HSE predicts that a neutral Hg interstitial in BeHgS2 (R3m) (28-atom cell, from the pure elements) (remark: doubtful: it includes the strain energy of another functional's geometry) has a formation energy of 2.7 eV.
GGA-PBEsol gives neutral H in an interstitial position (H(i)) in ZnAs2 (I4122) (24-atom cell, Zn-rich) (remark: doubtful) a formation energy of 1.0 eV.
GGA-PBEsol gives the (100) surface of Mn2Ni4Zn3 (C2/m) (11.2 Å film) a mean nearest-neighbour distance of 2.446 Å, a slab thickness between the outermost nuclei of 10.03 Å and a closest atom–atom distance of 2.327 Å.
r²SCAN predicts that a neutral Ni vacancy defect (Vac(Ni)) in cubic SrNiO3 (40-atom cell, from the pure elements) (remark: doubtful: the cells may be in different spin or electronic states, so their differences needn't come from the stated change) has a formation energy of 5.4 eV.
SevenNet-0+D3(BJ) (machine-learned potential) gives a neutral Zn vacancy defect (Vac(Zn)) (site 2 of 2) in CdHgZn2Se4 (Pm) (32-atom cell, from the pure elements) a formation energy of 2.1 eV.
GGA-PBEsol predicts that Fe substituting for P (Fe(P)) in Mg2PN3 (Cmc21) (1 in 6) (remark: doubtful) has an energy of substitution of 3.9 eV.
r²SCAN gives CaC6 (P63/mmc) a lattice parameter along the a axis of 4.326 Å and a lattice parameter c of 8.976 Å.
HSE predicts that Y4Cu4O4SeS3 (I4mm) has a ΔHf of -2.2 eV/atom.
r2SCAN+SOC predicts that the ZrIrP(10-10) surface (P-62m) (11.0 Å film) has a density of electronic states g(E) within roughly 0.2 eV on either side of the Fermi level of 0.385 states/eV per atom.
PET-MAD-S 1.6 (machine-learned potential) predicts that the (010) surface of K2N2F (C2/m) (7.6 Å film) has a specific surface energy of 0.4 J/m^2.
r²SCAN predicts that the CaPtH4(001) surface (Immm) (10.2 Å film) has a calculated Eg^dir of 1.936 eV.
GGA-PBEsol predicts that the (010) surface of CoTi2S4 (C2/m) (6.6 Å film) has a mean nearest-neighbour distance of 2.241 Å, a slab thickness between the outermost nuclei of 5.346 Å and a closest atom–atom distance of 2.120 Å.
vdW-DF3-opt2 predicts that Na2PbGeCl6 (R3) has a volume of 27 A^3/atom.
mBEEF gives ScRh2Si (I4/mmm) (remark: doubtful: it includes the strain energy of another functional's geometry) a ΔHf of -1.0 eV/atom.
HSE12 predicts that Sr2Ca (I4/mmm) has a density of electronic states g(E) within roughly 0.2 eV on either side of the Fermi level of 1.040 states/eV per atom.
r2SCAN+rVV10 gives the (001) surface of Zr6Ru5Pd (Immm) (6.9 Å film) a density of electronic states g(E) within roughly 0.2 eV on either side of the Fermi level of 0.709 states/eV per atom.
HISS predicts that Na2CdTiO4 (I-4) has a calculated largest spacing between adjacent energy levels near the Fermi level of 5.210 eV and a calculated occupied-unoccupied gap of 5.210 eV.
HSE gives a neutral Al vacancy (site 2 of 4) in Al6As5Sb (Pmm2) (48-atom cell) a calculated largest spacing between adjacent energy levels near the Fermi level of 1.417 eV and a calculated occupied-unoccupied gap of 0.000 eV.
HSE12s predicts that the SnGe4Si(010) surface (Cm) (6.1 Å film, hydrogen-capped) has a conduction band minimum below the vacuum level of 3.0 eV.
HSE predicts that a neutral O vacancy defect (Vac(O)) (site 4 of 8) in W3MoO8 (Cm) (36-atom cell) has a density of electronic states g(E) within roughly 0.4 eV on either side of the Fermi level of 0.140 states/eV per atom.
r²SCAN gives a neutral Al-on-Ta antisite (Al(Ta)) in Ta2CoAl3 (R-3m) (24-atom cell, from the pure elements) a formation energy of 1.0 eV.
r²SCAN predicts that Sb2Si2O7 (C2/m) has a directional harmonic mean hole mass ⟨1/mh*⟩⁻¹ of 1.163 m0.
r2SCAN+rVV10 gives TiMnSe4 (C2/m) a ΔHf of -1.0 eV/atom.
rVV10 gives a neutral S vacancy defect (Vac(S)) (next to 2 Pd and 1 S) in PtPdS4 (P21/c) (24-atom cell, from the pure elements) a formation energy of 2.1 eV.
r²SCAN predicts that a (010)-oriented film of WPt2 (about 8 Å thick, with Pd for the outermost Pt) has a vacuum work function of 4.9 eV.
DFT-LDA predicts that ZrAuCu (I4mm) (remark: doubtful: it includes the strain energy of another functional's geometry) has a ΔHf of -0.4 eV/atom.
r²SCAN predicts that Co substituting for Ni (Co(Ni)) (site 1 of 2) in Ni3AgAl4 (P4/mmm) (1 in 12) has a lattice parameter along the a axis of 2.872 Å, a lattice parameter c of 12.42 Å, a mean distance between the dopant and its 8 nearest neighbours of 2.466 Å and a relative change in volume per atom of -0.188 %.
HSE gives the Ti2Se(100) surface (C2/m) (20.6 Å film) (remark: doubtful: it includes the strain energy of another functional's geometry) a specific surface energy of 1.0 J/m^2.
PBEsol+DMFT gives a neutral N-on-Zn antisite (N(Zn)) in Mn6ZnGeN2 (P4/mmm) (40-atom cell) a max. long-lived d moment (PM state) of 3.445 Bohr magnetons and a largest instantaneous d-electron local moment of 3.658 Bohr magnetons.
HSE predicts that a neutral Rb vacancy defect (Vac(Rb)) (12-fold site) in Rb5NaO2Te (P4/mmm) (36-atom cell) (remark: doubtful) has a total spin magnetic moment of the cell of 1 Bohr magnetons.
r2SCAN+rVV10 gives Sr2P (R-3m) a volume of 42 A^3/atom.
r²SCAN gives Fe substituting for Rh in NbRhPtCu (I-4m2) (1 in 8) a density of electronic states g(E) within roughly 0.4 eV on either side of the Fermi level of 0.431 states/eV per atom, a spin polarization near EF of -6.81 %, a total spin magnetic moment of the cell of 1.867 Bohr magnetons and a maximum spin magnetic moment on a single atom of 2.626 Bohr magnetons.